Calculated properties

B2 nickel monoaluminide in Pm-3m, cubic, Cd at the Ni position (Cd<sub>Ni</sub>), 1/16 substitution by r2SCAN meta-GGA -> lattice parameter a 2.892 Å, mean dopant–neighbour distance over the 8 closest atoms 2.633 Å, relative change in volume per atom 3.056 %